Simulation summary

## SrSn2Bi2 in P21/m
r2SCAN+rVV10 results
states at Fermi level with spin-orbit coupling: 0.39 per eV per atom